Computed values

When C on As's site at the As core of the Lomer edge dislocation in GaAs (space group F-43m) (Burgers vector 1/2⟨110⟩, line along ⟨110⟩, glide plane (001), core structure: 5/7 ring, one defect per 16.0 Å of line) is calculated with DFT-r2SCAN (remark: the crystal between the cell's cores is strongly sheared), the shortest bond length of C at the dislocation core in the -1 charge state is 1.96 Å, the net atomic charge of C at the dislocation core from Löwdin population analysis, charge state -1 is -0.80 e, the separation between the most favourable binding site and the centre of the dislocation core in charge state -1 is 4.3 Å and the excess Voronoi volume of its most stable site in the clean dislocation core, for charge state -1 is -10.4 %.